Simulation summary

| crystal | case | theory | remark | ΔEB(Hf 4f7/2) relative to the substrate line [eV] | Hf 4f7/2 initial-state shift vs. the substrate line [eV] | screening component of the substrate-referenced hafnium 4f7/2 binding-energy shift [eV] |
|---|---|---|---|---|---|---|
| bare, unpassivated (001) surface of the monoclinic polymorph of HfO2 | surface Hf atom (bonded to 5 O, and to O of the adsorbate; 1.1 Å below the adsorbate-free surface's top heavy atom; one of 2 alike) beside intact adsorbed RuO4, adsorbed at a surface density of 0.95 × 10¹⁴ per cm² | r2SCAN ΔSCF on r2SCAN+rVV10 geometries | its lab check passed, but had no case like this; the surface is metastable, as it has a lower form; a bond of the surface opens; less sure for a transition metal in a compound | -0.03 | -0.17 | 0.14 |